DFT results

r2SCAN run on Dy2FeC4 (Ibam) finished: C11 = 324 GPa, C12 = 143 GPa, C13 = 50.4 GPa, C22 = 208 GPa, C23 = 68.0 GPa, C33 = 364 GPa
r2SCAN run on vanadium monoboride (VB) (I4₁/amd, #141) finished: C11 = 589 GPa, C12 = 157 GPa, C13 = 110 GPa, C33 = 669 GPa, C44 = 225 GPa, C66 = 296 GPa
r2SCAN run on B₂BaO₆Pb (R3̄, #148) finished: C11 = 182 GPa, C12 = 76.6 GPa, C13 = 72.0 GPa, C33 = 102 GPa, C44 = 31.8 GPa, C14 = 14.2 GPa
r2SCAN run on ErTl3 (Pm-3m) finished: C11 = 71.3 GPa, C12 = 48.1 GPa, C44 = 20.6 GPa
r²SCAN+rVV10 run on Bi₂La₄SeSn (P2/m, #10) finished: C11 = 95.3 GPa, C12 = 29.7 GPa, C13 = 40.8 GPa, C22 = 91.4 GPa, C23 = 43.1 GPa, C33 = 81.6 GPa
r2SCAN run on dinickel boride (Ni₂B) (C2/m, #12) finished: C44 = 147 GPa, C55 = 103 GPa, C66 = 102 GPa, C15 = 23.8 GPa, C25 = -11.0 GPa, C35 = -12.2 GPa
r2SCAN run on La₂O₆RhSr (P2₁/c, #14) finished: C46 = -10.3 GPa
r²SCAN+rVV10 run on Ag2ScAlSe4 (Pmn21) finished: C44 = 10.5 GPa, C55 = 7.5 GPa, C66 = 6.5 GPa
r²SCAN+U run on Cr₂IO₄P (P2₁/c, #14) finished: C46 = -7.6 GPa
r2SCAN run on La2Ru2In3 (P-1) finished: C44 = 40.5 GPa, C55 = 60.6 GPa, C66 = 26.6 GPa, C14 = 0.2 GPa, C15 = 2.4 GPa, C16 = 14.2 GPa
r2SCAN run on CLa₆N₂O₃ (C2/m, #12) finished: C44 = 75.6 GPa, C55 = 61.0 GPa, C66 = 62.1 GPa, C15 = 10.1 GPa, C25 = -2.8 GPa, C35 = 0.8 GPa
r2SCAN run on F₁₉Li₃Zr₄ (P1̄, #2) finished: C24 = 11.8 GPa, C25 = -6.8 GPa, C26 = -2.2 GPa, C34 = 8.6 GPa, C35 = 6.6 GPa, C36 = -0.5 GPa
r2SCAN run on InMnS₃Y (Cmcm, #63) (remark: elastically unstable) finished: C11 = 75.0 GPa, C12 = 15.9 GPa, C13 = 17.1 GPa, C22 = 32.1 GPa, C23 = 13.1 GPa, C33 = 88.9 GPa
r2SCAN run on Y3BiRu4O14 (R-3m) finished: C11 = 327 GPa, C12 = 136 GPa, C13 = 140 GPa, C33 = 323 GPa, C44 = 88.3 GPa, C14 = -2.9 GPa
r2SCAN run on PdCu6Ag (P4/mmm) finished: C11 = 197 GPa, C12 = 132 GPa, C13 = 136 GPa, C33 = 195 GPa, C44 = 85.1 GPa, C66 = 81.4 GPa
r²SCAN+rVV10 run on potassium hexaiodotechnetate(IV) (K₂TcI₆) (P2₁/c, #14) finished: C44 = 9.4 GPa, C55 = 8.4 GPa, C66 = 4.3 GPa, C15 = 1.2 GPa, C25 = 0.7 GPa, C35 = -1.4 GPa